First-principles data

With r2SCAN+rVV10, we obtain for perovskite SrTiO3 with 2 Sc for Ti and 1 O vacancy in 8 formula units (lowest arrangement found, stress-free, space group P1, pseudocubic axes a ≤ b ≤ c) (remark: not checked against measurements; the cell is polar, so this may be a frozen ferroelectric's response; omits the quantum motion that keeps real SrTiO3 non-polar; includes local shifts around the defects) an ionic polarization from formal charges of 6.2 μC/cm².